DFT results

r²SCAN gives LiCdAuSn in F-43m (remark: without LO-TO splitting) a highest-frequency Γ mode without LO–TO splitting of 251 cm^-1.